Simulation summary

- CoNiCu3 in R3m, (11-20) surface, 6.2 Å film: EAM (force field) surface energy 1.9 J/m²
- CdNaAs in No. 216, (110) surface plane, slab thickness = 9.2 Å: GGA-PBEsol surface energy 0.4 J/m²
- Sn₄Fe in No. 124, (101) surface plane, slab thickness = 6.4 Å: HSE (remark: doubtful: it includes the strain energy of another functional's geometry) surface energy 0.2 J/m²
- NiPdPtMo in No. 99, (110) surface plane, slab thickness = 7.7 Å: PET-OMat-S (machine-learned potential) surface energy 2.1 J/m²
- AlZnAgSc in No. 216, (110) surface plane, slab thickness = 9.1 Å: GGA-PBEsol surface energy 1.3 J/m²
- Y2CuGa in Fm-3m, (110) surface, 4.9 Å film: mBEEF (remark: doubtful: it includes the strain energy of another functional's geometry) surface energy 1.1 J/m²
- Al₂Ru₃Ti in No. 65, (010) surface plane, slab thickness = 12.7 Å: HSE (remark: doubtful: it includes the strain energy of another functional's geometry) surface energy 2.3 J/m²
- CSi₇ in No. 12, (100) surface plane, slab thickness = 7.5 Å: vdW-DF-cx (remark: doubtful: it includes the strain energy of another functional's geometry) surface energy 0.2 J/m²
- RuWO₄ in No. 65, (010) surface plane, slab thickness = 10.3 Å: GGA-PBEsol surface energy 1.2 J/m²
- SnInSc₄C₂ in No. 187, (112̄0) surface plane, slab thickness = 8.3 Å: vdW-DF3-opt2 (remark: doubtful: it includes the strain energy of another functional's geometry) surface energy 1.7 J/m²
- ScPdP in P-62m, (10-10) surface, 11.3 Å film: GGA-PBEsol surface energy 1.9 J/m²
- Cd₂NaCsSb₂ in No. 164, (112̄0) surface plane, slab thickness = 4.8 Å: LDA (remark: doubtful: it includes the strain energy of another functional's geometry) surface energy 0.4 J/m²
- SrBaSbI in No. 160, (112̄0) surface plane, slab thickness = 4.9 Å: GGA-PBEsol surface energy 0.5 J/m²
- AuV in No. 11, (010) surface plane, slab thickness = 4.1 Å: r2SCAN+SOC surface energy 1.7 J/m²
- SnAg₄Au in No. 38, (110) surface plane, slab thickness = 7.7 Å: BEEF-vdW (remark: doubtful: it includes the strain energy of another functional's geometry) surface energy 0.6 J/m²
- GaPtCa in No. 187, (112̄0) surface plane, slab thickness = 4.3 Å: r²SCAN surface energy 1.0 J/m²